When an O atom (bonded to 2 Ga and 1 Zn; to 2 Ga and 2 Zn without the defect; 2.29 Å from the defect) at an O vacancy (charge +2; the missing O was bonded to 1 In, 2 Ga and 1 Zn; nearest metals Ga at 2.1 Å, In at 2.2 Å, Ga at 2.3 Å, Zn at 2.4 Å and Ga at 3.6 Å) in amorphous InGaZnO4 (cooled at 270 K/ps) is calculated with r2SCAN meta-GGA (remark: such values missed their lab check; a learned potential made the glass), the oxygen-17 quadrupolar coupling C_Q is 6.23 MHz and the quadrupole asymmetry parameter η is 0.49.